DFT results

formula; case; theory; remark; reaction energy to the adsorbed products, relative to the separated reactants [eV]; E(separated products) − E(separated reactants) [eV]
non-crystalline HfO2 with 6.7 surface OH groups per square nanometer; "reaction [C3H7O]* + Hf(NMe2)4 → NMe2* + [C3H7O]Hf(NMe2)3 (Hf(NMe2)4 = tetrakis(dimethylamido)hafnium) at a full inhibitor layer of isopropanol (bound by iPrOH + OH* → C3H7O* + H2O; 5.0 per nm²), less one molecule per cell,, A = 1.19 nm² per cell"; r2SCAN+rVV10; "not checked against measurements; one patch of a glass that a learned potential made"; -0.17; 0.50